Calculated properties

* V_O with added N near the a-Al<sub>2</sub>O<sub>3</sub>/a-InGa<sub>3</sub>Zn<sub>2</sub>O<sub>8</sub> interface, a-Al<sub>2</sub>O<sub>3</sub> side of interface 1, d = 5.2 Å: TASK (remark: one site in one model; the defect moves or rebonds away from this site; includes a wider rearrangement of the stack; the same calculation in HSE06 missed its lab check) transition level above valence band of amorphous InGa3Zn2O8 (+5/+3) 0.53 eV
* gallium substituting for hafnium near the interface of amorphous HfO<sub>2</sub> on amorphous InGa<sub>3</sub>Zn<sub>2</sub>O<sub>8</sub>, layer: amorphous HfO<sub>2</sub>, distance from interface 2: 5.8 Å, bonded atoms: 7 O: HSE06 (remark: one site in one model; includes a wider rearrangement of the stack; involves a charge at which the stack's own anions bond to each other; this method missed its lab check) transition level above valence band of amorphous InGa3Zn2O8 (+1/-1) 1.12 eV, transition level below conduction band of amorphous InGa3Zn2O8 (+1/-1) 1.74 eV, transition level above valence band of amorphous HfO2 (+1/-1) 1.01 eV, transition level below conduction band of amorphous HfO2 (+1/-1) 4.54 eV